Calculated properties

r2SCAN meta-GGA predicts that Al<sub>2</sub>Ca<sub>5</sub>Si<sub>3</sub>O<sub>14</sub> (C2/c, monoclinic) has a hydrostatic bulk modulus of 172 GPa. r2SCAN meta-GGA predicts that InCd<sub>3</sub>Ca<sub>4</sub> (I4/mmm, tetragonal) has an interband ε2 (3 eV) of 6.1 and an interband ε2 (5 eV) of 3.0.